Q: What does RPBE give for a dangling bond of O3≡Si• type near the SiO₂/Si₀.₅Ge₀.₅(001) interface (Si₀.₅Ge₀.₅ strained to Si) (3.6 Å into the amorphous SiO2 from interface 2, total charge 0, reaction: Si-H + HCl → Si-Cl + H2) (remark: one path at one site in one model; the products have a lower arrangement; not checked against measurements)?
A: The E_final − [E(isolated neutral passivated site) + E(HCl, gas)] is 0.08 eV.